Relaxed structures from a DFT study of Ir on Al's site in ScAl7N8 (Cm)

They can include metastable forms and reference structures, such as a clean host or a free molecule. Learned potentials proposed many of the starting structures, and made any amorphous part.

A periodic cell (Al27IrN32Sc4, charge -4), relaxed in r2SCAN with forces of up to 0.14 eV/Å left:
64
Lattice="-5.0116 6.3218 5.4805 5.0116 6.3218 -5.4805 -5.0257 6.3218 -5.484" pbc="T T T"
Al 0.028 11.04 -8.175
N -0.669 9.493 -7.433
Al -2.53 9.461 -7.323
Al -2.453 12.642 -7.292
N -0.543 12.638 -7.297
Al -2.53 15.817 -7.322
N -3.123 6.328 -5.482
Sc 0.01 9.277 -5.506
N -3.042 9.465 -5.488
N 2.095 9.463 -5.458
N -2.929 12.646 -5.467
Al -4.967 15.833 -5.453
N -3.039 15.828 -5.485
N 2.451 6.324 -5.355
Al -4.969 9.459 -5.444
Sc -5.015 12.641 -5.321
Al -2.413 11.038 -4.574
N -0.54 11.106 -4.576
Al -2.409 14.254 -4.571
Al -2.516 7.847 -4.523
Al 2.605 7.929 -4.489
N -5.597 10.894 -4.506
N -5.597 14.395 -4.522
N -5.542 8.021 -4.44
N -5.548 17.26 -4.436
N -0.716 7.896 -4.313
N -3.019 10.983 -2.806
Al -0.021 11.074 -2.778
N -3.029 14.298 -2.797
N -3.096 4.743 -2.654
Al 0.022 4.765 -2.661
N 1.935 4.753 -2.692
Al -4.98 7.913 -2.696
N -3.093 7.893 -2.656
Al 0.015 7.873 -2.677
N 1.928 7.883 -2.694
Al -4.958 11.056 -2.656
Al -4.957 14.24 -2.698
N -5.824 12.665 -2.471
N -5.689 9.444 -1.968
N -0.688 12.644 -2.043
N -0.523 3.137 -1.781
Al -2.422 3.158 -1.812
Al -2.478 6.318 -1.788
N -0.593 6.322 -1.801
Al -2.421 9.483 -1.816
N -0.52 9.504 -1.789
Al -7.518 12.636 -1.817
Al -2.692 12.637 -1.782
Ir -4.884 12.553 -0.534
Sc -4.999 9.718 -0.05
Al -4.966 6.327 0.026
N -2.912 9.491 0.017
Sc -0.235 12.643 -0.032
N -3.01 6.319 0.057
N -5.552 7.867 0.904
Al -2.443 4.707 0.979
Al -2.447 7.934 0.975
Al -2.417 11.034 0.982
Al -7.517 11.129 0.952
N -5.72 11.084 1.191
Al -5.032 7.893 2.699
N -3.144 4.718 2.753
N -3.145 7.922 2.751

A periodic cell (Al55IrN64Sc8, charge -4), relaxed in r2SCAN:
128
Lattice="-10.0372 -6.3218 -0.0035 10.0372 -6.3218 0.0035 0.0141 -6.3218 10.9645" pbc="T T T"
N -2.954 -9.474 0.006
Al 0.039 -9.502 0.041
N 1.967 -9.49 0.014
N 2.001 -6.318 0.013
Al 5.01 -6.318 0.041
N 6.982 -6.32 0.017
Sc 9.93 -6.319 0.007
N -2.953 -3.167 0.007
Al 0.042 -3.137 0.041
N 1.971 -3.146 0.014
N -8.146 -6.314 0.051
N -2.527 -6.319 0.11
Al 2.534 -11.107 0.944
Al -2.517 -11.033 0.947
Al 2.545 -7.887 0.932
Al -7.498 -7.846 0.935
Al 2.546 -4.749 0.932
N -0.635 -10.965 1.011
N -0.519 -8.062 1.04
Al -2.419 -7.927 0.965
Al 7.522 -7.928 0.951
N 4.439 -7.84 0.978
N 4.439 -4.796 0.977
Al -2.417 -4.713 0.967
N -0.517 -4.577 1.04
N -0.633 -1.674 1.01
N -5.678 -7.825 1.082
N -5.686 -4.802 1.079
Al -4.983 -7.856 2.729
Al -4.986 -4.781 2.726
Al -5.013 -11.066 2.75
N -3.096 -11.066 2.768
Al 0.002 -11.048 2.756
N 1.893 -11.049 2.783
N -8.141 -7.911 2.776
N -3.062 -7.882 2.774
Al 0.079 -7.932 2.765
N 1.98 -7.915 2.785
Al 5.025 -7.894 2.755
N 6.942 -7.896 2.771
N -3.064 -4.757 2.773
Al 0.079 -4.708 2.765
N 1.98 -4.723 2.786
Al 0.004 -1.592 2.755
Al 2.499 -12.641 3.638
Al -2.507 -9.472 3.644
N -0.626 -9.479 3.567
Al 7.53 -9.49 3.647
N -5.656 -6.318 3.568
Al -2.402 -6.32 3.649
N 4.439 -6.319 3.614
N -0.626 -3.16 3.566
Al -2.498 -12.642 3.677
N -0.572 -12.642 3.67
Al -7.442 -9.457 3.662
Al 2.596 -9.504 3.666
N 4.505 -9.513 3.658
N -5.532 -9.445 3.652
N -0.48 -6.32 3.676
Al 2.563 -6.319 3.676
N -2.983 -12.643 5.5
Al 0.016 -12.643 5.504
N 1.958 -12.643 5.494
N -7.978 -9.467 5.484
N -3.011 -9.452 5.488
Sc 0.004 -9.479 5.492
N 2.06 -9.497 5.488
Al 5.072 -9.545 5.472
N 7.027 -9.513 5.491
Sc 10.041 -9.486 5.495
Al -4.965 -9.417 5.465
Sc -4.98 -6.322 5.457
N -2.908 -6.322 5.476
Al 0.077 -6.321 5.534
N 2.033 -6.321 5.537
Sc -5.079 -12.644 5.667
Al -2.48 -14.217 6.428
Al 2.547 -14.224 6.432
N -0.592 -14.136 6.447
Al -2.48 -11.07 6.428
N -0.593 -11.15 6.447
Al 2.547 -11.062 6.432
Al 7.591 -11.083 6.437
N -5.583 -10.817 6.395
N 4.454 -8.145 6.405
Al -2.447 -7.881 6.434
Al -7.435 -11.019 6.477
N 4.433 -11.023 6.451
N -5.605 -7.944 6.451
Al 2.603 -7.944 6.48
N -0.572 -7.802 6.48
N -0.572 -4.841 6.479
N -3.052 -14.291 8.202
Al -0.009 -14.189 8.229
N 1.908 -14.203 8.231
Al 5.03 -14.216 8.224
Al -10.001 -11.082 8.242
Al -0.008 -11.099 8.229
N 1.907 -11.085 8.229
Al 5.031 -11.078 8.22
N 6.949 -11.06 8.236
Al -4.978 -10.991 8.236
N -3.053 -10.998 8.206
N -3.09 -7.909 8.234
Al 0.036 -7.884 8.245
N -5.711 -12.635 8.253
N -8.133 -11.054 8.254
Al 5.055 -7.969 8.256
N 1.904 -7.913 8.255
N -0.663 -12.644 8.973
N 4.346 -9.569 8.965
N -5.69 -9.41 8.969
N -0.661 -6.322 9.005
Al -2.442 -15.799 9.147
Al 2.493 -15.8 9.123
N 4.472 -12.646 9.15
Al 7.508 -12.645 9.123
Al -2.441 -9.489 9.149
Al 2.496 -9.489 9.121
N -0.531 -15.811 9.154
Al -7.367 -12.648 9.161
Al -2.732 -12.647 9.219
Al 2.53 -12.643 9.164
N -0.53 -9.476 9.155
Ir -5.216 -12.687 10.368
Sc -5.041 -15.634 10.891
Sc -5.04 -9.643 10.903
Sc -0.21 -12.642 10.955

A periodic cell (Al55IrN64Sc8, charge -3, atomic moments summing to 0.7 μB), relaxed in r2SCAN:
128
Lattice="-10.0372 -6.3218 -0.0035 10.0372 -6.3218 0.0035 0.0141 -6.3218 10.9645" pbc="T T T"
N -2.911 -9.495 0.01
Al 0.005 -9.486 0.037
N 1.934 -9.489 0.005
Sc -5.008 -9.293 0.01
N 2.006 -6.321 0.007
Al 5.026 -6.321 0.039
N 6.993 -6.321 0.023
Sc -5.008 -3.35 0.01
Al 0.006 -3.157 0.037
N 1.934 -3.154 0.005
N -2.912 -3.148 0.01
Ir -4.478 -6.324 0.333
Al 2.45 -11.105 0.946
Al -2.49 -11.045 0.949
Al -7.588 -7.861 0.942
Al 2.539 -7.898 0.921
Al 2.539 -4.744 0.921
N -0.604 -10.979 1.007
N -0.55 -8.041 1.041
Al -2.471 -7.904 0.975
N 4.441 -7.857 0.956
Al 7.547 -7.92 0.952
N 4.441 -4.786 0.956
Al -2.47 -4.737 0.974
N -0.549 -4.601 1.04
N -0.603 -1.663 1.006
N -5.804 -7.837 1.111
N -5.802 -4.806 1.111
Al -5.006 -11.051 2.727
Al 5.031 -7.914 2.73
Al -4.951 -7.801 2.714
Al -4.951 -4.841 2.715
N -3.088 -11.072 2.765
Al -0.004 -11.053 2.768
N 1.875 -11.062 2.789
N -8.163 -7.903 2.785
N -3.03 -7.903 2.83
Al 0.06 -7.933 2.764
N 1.969 -7.928 2.767
N 6.949 -7.892 2.768
Al 10.033 -7.912 2.771
N -3.029 -4.739 2.829
Al 0.059 -4.71 2.764
N 1.968 -4.715 2.768
N 4.412 -6.322 3.537
Al 2.505 -12.644 3.647
Al -7.433 -9.452 3.643
N -0.623 -9.489 3.572
Al 2.605 -9.513 3.646
N -5.658 -6.321 3.623
Al 2.529 -6.322 3.637
N -0.623 -3.154 3.572
Al -2.477 -12.643 3.663
N -0.567 -12.643 3.678
Al -2.502 -9.489 3.665
N 4.517 -9.515 3.66
Al 7.535 -9.476 3.668
N -5.521 -9.45 3.657
Al -2.404 -6.322 3.681
N -0.48 -6.321 3.683
N -2.968 -12.643 5.488
Al 0.029 -12.644 5.509
N 1.975 -12.644 5.512
Sc 5.043 -12.644 5.513
Sc -10.017 -9.49 5.481
N -7.953 -9.475 5.474
Al -4.974 -9.454 5.484
N -3.022 -9.476 5.511
Sc 0.02 -9.476 5.485
N 2.084 -9.491 5.478
Al 5.064 -9.511 5.487
N 7.016 -9.489 5.513
N -2.925 -6.322 5.505
Al 0.059 -6.322 5.525
N 2.016 -6.322 5.506
Sc 4.986 -6.322 5.509
Al -2.468 -14.216 6.42
Al 2.57 -14.236 6.43
N -0.581 -14.142 6.448
Al -2.468 -11.071 6.421
N -0.581 -11.145 6.448
Al 2.57 -11.051 6.429
Al 7.578 -11.075 6.444
Al -7.455 -11.037 6.438
N -5.584 -10.914 6.42
N 4.453 -8.051 6.422
Al -2.459 -7.891 6.44
Al 2.582 -7.929 6.442
N 4.447 -10.977 6.487
N -5.59 -7.988 6.484
N -0.58 -7.807 6.471
N -0.58 -4.837 6.471
Al -4.994 -14.222 8.209
N -3.064 -14.247 8.213
Al 0.061 -14.217 8.206
N 1.961 -14.223 8.233
N -8.134 -11.055 8.22
Al -4.994 -11.065 8.209
Al 0.061 -11.071 8.206
N 1.961 -11.065 8.233
N -3.064 -11.041 8.213
N 6.951 -11.044 8.249
N -3.087 -7.922 8.246
Al 0.023 -7.89 8.232
N 1.903 -7.911 8.224
Al 0.023 -4.754 8.232
Al 5.036 -11.03 8.261
Al -5.002 -7.936 8.258
N -5.67 -12.644 8.78
N -0.546 -12.644 8.921
N -5.649 -9.501 9.031
N 4.388 -9.465 9.034
N -0.657 -6.322 9.002
N -0.526 -15.798 9.137
Al 2.511 -15.821 9.135
Al -7.451 -12.644 9.109
Al -2.456 -12.644 9.054
Al 7.503 -12.644 9.127
N -0.526 -9.489 9.138
Al 2.511 -9.467 9.134
Al -2.439 -15.79 9.153
Al 2.552 -12.644 9.162
N 4.485 -12.644 9.151
Al -2.439 -9.497 9.153
N -8.068 -12.643 10.918
N -2.436 -12.642 10.889
Sc -0.181 -12.643 10.955
Sc 9.971 -12.643 10.951

A periodic cell (Al55IrN64Sc8, charge -3, atomic moments summing to 0.8 μB), relaxed in r2SCAN:
128
Lattice="-10.0372 -6.3218 -0.0035 10.0372 -6.3218 0.0035 0.0141 -6.3218 10.9645" pbc="T T T"
Al 0.003 -9.494 0.029
N 2.005 -6.321 0.004
Al 5.021 -6.321 0.035
N 6.992 -6.322 0.011
Sc -4.984 -3.332 -0.002
Al 0.004 -3.149 0.03
Ir -4.514 -6.334 0.146
Al -2.483 -11.059 0.939
Al -2.471 -7.928 0.907
Al 2.536 -7.901 0.915
Al 7.554 -7.908 0.943
Al -2.465 -4.713 0.912
Al 2.537 -4.742 0.916
Al 2.465 -11.085 0.954
N -0.599 -10.989 1.006
N -0.548 -8.055 1.032
Al -7.575 -7.88 0.951
N 4.434 -7.846 0.957
N 4.435 -4.795 0.956
N -0.545 -4.587 1.034
N -0.6 -1.654 1.006
N -5.794 -7.898 1.12
N -5.79 -4.742 1.12
Al -5.001 -7.859 2.739
Al 5.025 -7.904 2.722
Al -5 -4.784 2.739
Al 5.025 -4.74 2.722
N -3.094 -11.075 2.753
N 1.875 -11.054 2.799
Al -0.007 -11.049 2.765
N -8.163 -7.912 2.796
N -3.077 -7.894 2.765
Al 0.05 -7.934 2.75
N 1.959 -7.925 2.766
N 6.943 -7.891 2.758
Al 10.03 -7.916 2.769
N -3.076 -4.75 2.764
Al 0.051 -4.709 2.752
N 1.96 -4.719 2.767
N 4.403 -6.322 3.537
Al 2.497 -12.644 3.645
Al -2.525 -9.478 3.638
N -0.644 -9.483 3.564
Al 7.512 -9.489 3.643
N -5.659 -6.321 3.599
Al -2.433 -6.322 3.637
Al 2.523 -6.322 3.634
N -0.644 -3.161 3.565
Al -2.473 -12.644 3.655
N -0.564 -12.643 3.674
Al -7.444 -9.468 3.651
N -5.534 -9.48 3.688
Al 2.593 -9.498 3.654
N 4.504 -9.485 3.691
N -0.506 -6.322 3.663
N -2.961 -12.644 5.479
Al 0.03 -12.644 5.504
N 1.98 -12.644 5.511
Sc 5.028 -12.643 5.503
N -7.957 -9.486 5.483
Al -4.984 -9.482 5.514
N -3.032 -9.478 5.496
Sc 0.013 -9.474 5.475
N 2.08 -9.48 5.486
Al 5.053 -9.483 5.519
N 7.006 -9.488 5.499
N -2.939 -6.322 5.472
Al 0.043 -6.322 5.507
N 2.002 -6.322 5.502
Sc 4.999 -6.322 5.495
Sc 0.013 -3.17 5.476
Al -2.464 -14.215 6.414
Al 2.564 -14.24 6.431
N -0.577 -14.143 6.441
Al -2.464 -11.072 6.415
N -0.577 -11.144 6.441
Al 7.569 -11.079 6.425
Al -7.462 -11.047 6.443
Al 2.564 -11.047 6.431
Al -2.468 -7.887 6.422
Al 2.576 -7.919 6.447
N -5.586 -10.955 6.47
N 4.442 -10.971 6.482
N -5.595 -7.994 6.478
N 4.452 -8.01 6.475
N -0.587 -7.805 6.462
N -0.587 -4.839 6.461
N -3.053 -14.247 8.206
Al 0.056 -14.215 8.205
N 1.957 -14.223 8.231
N -8.125 -11.072 8.228
Al 0.056 -11.073 8.205
N 1.957 -11.064 8.231
N -3.054 -11.041 8.207
N 6.948 -11.05 8.23
N -3.089 -7.917 8.227
Al 0.024 -7.885 8.224
N 1.912 -7.894 8.232
Al 0.024 -4.76 8.223
Al -4.975 -14.212 8.273
Al -4.977 -11.075 8.271
Al 5.033 -11.032 8.256
Al -5.004 -7.934 8.253
N -0.555 -12.644 8.921
N -5.638 -12.644 8.969
N -5.653 -9.494 9.027
N 4.385 -9.473 9.031
N -0.655 -6.322 8.999
Al -2.43 -15.801 9.131
N -0.52 -15.806 9.123
Al 2.51 -15.82 9.135
Al -7.462 -12.644 9.15
Al -2.472 -12.644 9.088
N 4.482 -12.644 9.144
Al 7.505 -12.644 9.117
Al -2.431 -9.488 9.133
N -0.521 -9.482 9.124
Al 2.511 -9.468 9.135
Al 2.548 -12.644 9.161
N -2.873 -15.849 10.947
N -2.393 -12.639 10.928
N -2.876 -9.441 10.949
N 1.94 -15.812 10.962
Sc -4.967 -15.63 10.962
N -8.057 -12.643 10.951
Sc -0.186 -12.643 10.955
Sc 9.983 -12.643 10.95
N 1.94 -9.475 10.962

A periodic cell (Al27IrN32Sc4, charge -1, atomic moments summing to 0.9 μB), relaxed in r2SCAN with forces of up to 0.18 eV/Å left:
64
Lattice="-5.0116 6.3218 5.4805 5.0116 6.3218 -5.4805 -5.0257 6.3218 -5.484" pbc="T T T"
Al 0.036 11.052 -8.177
N -0.627 9.483 -7.417
Al -2.502 9.474 -7.322
Al -2.428 12.642 -7.288
N -0.525 12.642 -7.292
N 2.291 6.32 -5.456
Sc -0.013 9.324 -5.466
Al -4.961 9.448 -5.467
N 2.062 9.446 -5.471
N -3.012 9.463 -5.465
N -2.919 12.642 -5.461
Al -4.961 15.836 -5.466
N -3.012 15.821 -5.466
Sc -5 12.642 -5.373
Al -2.421 11.056 -4.552
Al -2.42 14.228 -4.552
Al -2.517 7.852 -4.502
Al 2.593 7.904 -4.514
N -5.552 8.002 -4.457
N -5.612 10.903 -4.541
N -0.544 11.104 -4.546
N -5.612 14.381 -4.541
N -5.552 17.283 -4.457
N -0.663 7.766 -4.312
Al -4.954 10.977 -2.808
N -3.053 11.033 -2.752
Al 0.034 11.063 -2.773
Al -4.954 14.307 -2.808
N -3.053 14.251 -2.752
N -3.081 4.735 -2.671
N 1.96 4.758 -2.699
Al -4.975 7.911 -2.696
N -3.08 7.905 -2.671
N 1.96 7.883 -2.698
Al 0.055 4.783 -2.643
Al 0.055 7.857 -2.643
N -5.625 12.642 -2.252
N -0.607 12.642 -2.029
N -5.638 9.478 -1.936
Al -7.514 12.642 -1.879
N -0.514 3.144 -1.813
Al -2.428 3.154 -1.809
Al -2.478 6.32 -1.793
N -0.591 6.32 -1.805
Al -7.513 9.488 -1.842
Al -2.427 9.487 -1.809
N -0.513 9.496 -1.813
Al -2.51 12.642 -1.841
Ir -5.195 12.642 -0.301
Al -4.964 6.32 0.024
N -3.019 6.32 0.046
N -2.949 9.516 0.009
Sc -5.024 9.638 0.015
N -8.035 12.642 -0.027
Sc -0.118 12.642 -0.033
Al -2.466 4.698 0.934
N -5.555 7.857 0.934
Al -2.466 7.942 0.935
Al -7.528 11.11 0.979
Al -2.418 11.058 0.967
N -5.675 11.196 1.168
N -3.083 4.728 2.74
Al -4.977 7.899 2.708
N -3.082 7.912 2.74

A periodic cell (Al27IrN32Sc4, charge +4), relaxed in HSE06 with forces of up to 0.28 eV/Å left:
64
Lattice="-5.0116 6.3218 5.4805 5.0116 6.3218 -5.4805 -5.0257 6.3218 -5.484" pbc="T T T"
Al -0.013 11.073 -8.209
N -0.638 9.5 -7.393
Al -2.525 9.472 -7.319
Al -2.432 12.643 -7.296
N -0.532 12.643 -7.289
Al -5.018 9.47 -5.47
N -3.049 9.477 -5.467
Sc -0.023 9.516 -5.475
N 2.024 9.484 -5.483
N -3.001 12.643 -5.494
Al -5.018 15.816 -5.47
N -3.049 15.809 -5.467
N 1.744 6.321 -5.437
Al -2.488 11.091 -4.563
Al -2.488 14.194 -4.563
N -5.616 7.946 -4.524
Al -2.575 7.938 -4.51
Al 2.548 7.974 -4.518
N -5.625 10.958 -4.504
N -0.6 11.152 -4.494
N -5.625 14.327 -4.504
N -5.616 17.34 -4.524
N -0.617 7.744 -4.421
Al -4.953 10.91 -2.805
Al -4.953 14.375 -2.805
N -3.106 4.725 -2.729
N 1.956 4.752 -2.724
Al -5.025 7.891 -2.728
N -3.106 7.917 -2.729
N 1.956 7.89 -2.724
N -3.085 11.045 -2.729
Al -0.002 11.076 -2.734
N -3.085 14.241 -2.729
Al 0.094 4.748 -2.617
Al 0.094 7.893 -2.617
N -0.64 6.321 -1.967
N -5.649 9.464 -1.913
Al -7.559 12.643 -1.907
N -5.517 12.643 -1.853
Al -2.506 12.643 -1.931
N -0.645 12.643 -1.886
Al -2.454 3.17 -1.819
N -0.538 3.165 -1.834
Al -2.545 6.321 -1.846
Al -7.536 9.491 -1.838
Al -2.454 9.472 -1.819
N -0.538 9.476 -1.834
Al -4.981 6.321 0.028
N -3.024 6.321 0.01
Sc -0.04 6.321 0.01
Sc -5.035 9.448 0.005
N -2.988 9.48 -0.002
Sc -9.938 12.643 -0.013
N -7.777 12.643 -0.025
Ir -5.202 12.643 -0.03
Al -2.487 4.731 0.934
Al -2.487 7.911 0.934
N -5.612 7.811 0.986
Al -7.587 11.026 0.971
Al -2.464 10.989 0.962
N -5.628 11.219 1.059
Al -5.013 7.888 2.746
N -3.088 4.753 2.755
N -3.088 7.889 2.755

A periodic cell (Al27IrN32Sc4, charge +3, net moment 1 μB), relaxed in HSE06:
64
Lattice="-5.0116 6.3218 5.4805 5.0116 6.3218 -5.4805 -5.0257 6.3218 -5.484" pbc="T T T"
Al -0.011 11.07 -8.211
N -0.633 9.494 -7.394
Al -2.521 9.476 -7.317
Al -2.436 12.643 -7.287
N -0.533 12.643 -7.286
N 1.766 6.321 -5.452
Al -5.019 9.467 -5.461
N -3.051 9.482 -5.462
Sc 0.004 9.529 -5.481
N 2.047 9.479 -5.477
N -2.992 12.643 -5.482
Al -5.019 15.818 -5.461
N -3.051 15.804 -5.462
N -5.612 7.931 -4.527
Al 2.533 7.928 -4.53
Al -2.544 7.956 -4.493
N -5.617 10.957 -4.497
Al -2.48 11.093 -4.547
N -0.593 11.154 -4.487
Al -2.48 14.192 -4.547
N -5.617 14.328 -4.497
N -5.612 17.355 -4.527
N -0.61 7.799 -4.434
Al -4.945 10.936 -2.789
Al -4.945 14.35 -2.789
N -3.105 4.728 -2.718
N 1.96 4.753 -2.718
Al -5.023 7.894 -2.731
N -3.105 7.914 -2.718
N 1.96 7.889 -2.718
N -3.074 11.045 -2.722
Al 0 11.083 -2.723
N -3.074 14.241 -2.722
Al 0.093 4.756 -2.63
Al 0.093 7.886 -2.63
N -0.628 6.321 -1.945
N -5.644 9.469 -1.913
Al -7.519 12.643 -1.921
N -5.534 12.643 -1.895
Al -2.532 12.643 -1.858
N -0.645 12.643 -1.863
Al -2.446 3.167 -1.817
N -0.531 3.166 -1.828
Al -2.528 6.321 -1.835
Al -7.532 9.488 -1.836
Al -2.445 9.475 -1.817
N -0.531 9.476 -1.828
Al -4.979 6.321 0.034
N -3.024 6.321 0.021
Sc -0.031 6.321 0.013
Sc -5.007 9.435 0
N -2.964 9.484 0.004
Sc -9.886 12.643 -0.012
N -7.703 12.643 -0.015
Ir -5.284 12.643 -0.03
Al -2.476 4.726 0.943
Al -2.476 7.916 0.943
N -5.604 7.81 0.994
Al -7.556 11.008 0.987
Al -2.478 11.036 0.95
N -5.622 11.165 1.047
N -3.091 4.751 2.76
Al -5.012 7.881 2.758
N -3.091 7.89 2.76

A periodic cell (Al27IrN32Sc4, charge +2), relaxed in HSE06 with forces of up to 0.12 eV/Å left:
64
Lattice="-5.0116 6.3218 5.4805 5.0116 6.3218 -5.4805 -5.0257 6.3218 -5.484" pbc="T T T"
Al -0.014 11.063 -8.215
N -0.634 9.484 -7.403
Al -2.523 9.476 -7.319
Al -2.441 12.643 -7.289
N -0.535 12.643 -7.287
N -2.675 6.321 -5.481
Ir -0.352 6.321 -5.473
N 1.802 6.321 -5.461
Al -5.025 9.47 -5.458
N -3.063 9.488 -5.464
Sc 0.023 9.532 -5.492
N 2.065 9.476 -5.473
N -2.989 12.643 -5.481
Al -5.025 15.816 -5.458
N -3.063 15.798 -5.464
N -5.607 7.929 -4.528
Al 2.524 7.892 -4.542
Al -2.531 7.971 -4.485
N -5.614 10.961 -4.495
Al -2.479 11.092 -4.542
N -0.593 11.154 -4.49
Al -2.479 14.194 -4.542
N -5.614 14.324 -4.495
N -5.607 17.357 -4.528
N -0.618 7.862 -4.438
Al -4.946 10.977 -2.774
Al -4.946 14.309 -2.774
N -3.11 4.727 -2.71
Al 0.086 4.754 -2.652
N 1.96 4.753 -2.716
Al -5.025 7.901 -2.734
N -3.11 7.915 -2.71
Al 0.086 7.888 -2.652
N 1.96 7.888 -2.716
N -3.066 11.041 -2.724
Al -0.003 11.085 -2.723
N -3.066 14.244 -2.724
N -0.626 6.321 -1.944
N -5.646 9.479 -1.922
Al -7.484 12.643 -1.927
N -5.556 12.643 -1.931
N -0.644 12.643 -1.863
Al -2.442 3.162 -1.816
N -0.531 3.166 -1.826
Al -2.523 6.321 -1.833
Al -7.534 9.488 -1.838
Al -2.442 9.48 -1.816
N -0.531 9.476 -1.826
Al -2.55 12.643 -1.82
Al -4.981 6.321 0.035
N -3.026 6.321 0.024
Sc -0.027 6.321 0.01
Sc -4.989 9.432 -0.011
N -2.947 9.487 0.007
Sc -9.875 12.643 -0.015
Al -2.47 4.722 0.949
Al -2.47 7.92 0.949
Al -2.488 11.071 0.938
N -5.604 7.81 0.99
Al -7.542 10.992 0.996
N -5.629 11.102 1.043
N -3.1 4.75 2.76
Al -5.015 7.878 2.758
N -3.1 7.892 2.76

A periodic cell (Al27IrN32Sc4, charge +1, net moment 1 μB), relaxed in HSE06 with forces of up to 0.11 eV/Å left:
64
Lattice="-5.0116 6.3218 5.4805 5.0116 6.3218 -5.4805 -5.0257 6.3218 -5.484" pbc="T T T"
Al -0.016 11.063 -8.206
N -0.636 9.481 -7.405
Al -2.522 9.473 -7.32
Al -2.444 12.643 -7.282
N -0.54 12.643 -7.281
Al -5.016 9.448 -5.459
N -3.05 9.47 -5.459
Sc -0.004 9.467 -5.472
N 2.047 9.462 -5.474
N -2.981 12.643 -5.47
Al -5.016 15.838 -5.458
N -3.05 15.815 -5.459
Sc -5.049 12.643 -5.432
N -5.61 7.916 -4.521
Al -2.49 7.945 -4.472
Al 2.515 7.879 -4.543
N -5.621 10.928 -4.517
Al -2.471 11.08 -4.544
N -0.586 11.141 -4.502
Al -2.471 14.205 -4.544
N -5.621 14.357 -4.517
N -5.61 17.369 -4.521
N -0.617 7.838 -4.357
Al -4.955 10.982 -2.793
Al -4.955 14.304 -2.793
N -3.116 4.733 -2.699
N 1.958 4.757 -2.705
Al -5.027 7.901 -2.726
N -3.116 7.909 -2.699
N 1.958 7.885 -2.705
N -3.065 11.037 -2.734
Al -0.003 11.079 -2.731
N -3.065 14.248 -2.733
Al 0.07 4.765 -2.635
Al 0.07 7.877 -2.635
N -5.564 12.643 -2.074
Al -7.465 12.643 -1.953
N -0.625 6.321 -1.878
N -5.647 9.483 -1.925
N -0.637 12.643 -1.88
Al -2.448 3.161 -1.812
N -0.533 3.155 -1.813
Al -2.519 6.321 -1.816
Al -7.533 9.49 -1.839
Al -2.447 9.481 -1.812
N -0.533 9.487 -1.813
Al -2.546 12.643 -1.829
Ir -5.344 12.643 -0.091
Al -4.981 6.321 0.037
N -3.029 6.321 0.037
Sc -5.016 9.497 0.008
N -2.965 9.502 0.007
Sc -9.868 12.643 -0.024
N -7.688 12.643 -0.028
N -3.177 12.643 -0.006
Al -2.477 4.706 0.941
Al -2.477 7.936 0.941
Al -2.497 11.085 0.938
N -5.598 7.823 0.979
Al -7.502 11.018 1.009
N -5.629 11.125 1.123
Al -5.015 7.885 2.75
N -3.105 4.743 2.751
N -3.105 7.898 2.751

A periodic cell (Al27IrN32Sc4), relaxed in HSE06 with forces of up to 0.22 eV/Å left:
64
Lattice="-5.0116 6.3218 5.4805 5.0116 6.3218 -5.4805 -5.0257 6.3218 -5.484" pbc="T T T"
Al -0.009 11.068 -8.204
N -0.633 9.492 -7.419
Al -2.513 9.475 -7.327
Al -2.44 12.642 -7.278
N -0.538 12.642 -7.281
Al -5.001 9.427 -5.463
Sc -0.02 9.369 -5.469
N 2.041 9.444 -5.479
N -3.032 9.451 -5.461
N -2.963 12.642 -5.461
N -3.033 15.833 -5.461
Al -5.002 15.857 -5.463
Sc -5.035 12.642 -5.369
Al 2.514 7.86 -4.551
Al -2.448 11.065 -4.555
Al -2.448 14.219 -4.555
N -5.602 7.901 -4.522
Al -2.451 7.916 -4.465
N -5.622 10.892 -4.531
N -0.566 11.114 -4.528
N -5.621 14.392 -4.531
N -5.602 17.383 -4.522
N -0.613 7.799 -4.292
Al -4.953 10.969 -2.804
N -3.055 11.03 -2.75
Al 0.003 11.068 -2.752
Al -4.953 14.315 -2.804
N -3.112 4.739 -2.693
N 1.963 4.762 -2.701
Al -5.02 7.894 -2.724
N -3.112 7.901 -2.693
N 1.963 7.878 -2.7
N -3.055 14.253 -2.75
Al 0.064 4.781 -2.612
Al 0.064 7.859 -2.612
N -5.569 12.642 -2.203
Al -7.452 12.642 -1.987
N -5.645 9.47 -1.939
N -0.624 12.642 -1.914
N -0.528 3.145 -1.806
Al -2.443 3.159 -1.813
Al -2.501 6.32 -1.802
N -0.61 6.32 -1.798
Al -7.524 9.487 -1.846
Al -2.443 9.481 -1.813
N -0.528 9.495 -1.806
Al -2.537 12.642 -1.842
Ir -5.34 12.642 -0.216
N -7.689 12.642 -0.065
Al -4.975 6.32 0.033
N -3.025 6.32 0.045
N -2.971 9.518 0.002
Sc -5.032 9.593 0.012
Sc -9.862 12.642 -0.047
N -3.146 12.642 -0.036
Al -2.479 4.687 0.928
Al -2.479 7.953 0.929
Al -2.498 11.101 0.93
N -5.577 7.848 0.953
Al -7.462 11.046 1.016
N -5.624 11.164 1.188
N -3.103 4.733 2.736
Al -5.008 7.894 2.728
N -3.103 7.907 2.736
